First-principles data

monoclinic CHf<sub>5</sub>N<sub>3</sub>P (space group Cm, no. 8)
functional: LAK
remark: doubtful: it includes the strain energy of another functional's geometry
excess enthalpy over a mechanical mixture of I4/m Hf<sub>5</sub>CN<sub>4</sub> and I4/m Hf<sub>5</sub>CP<sub>4</sub>: 171.2 meV/atom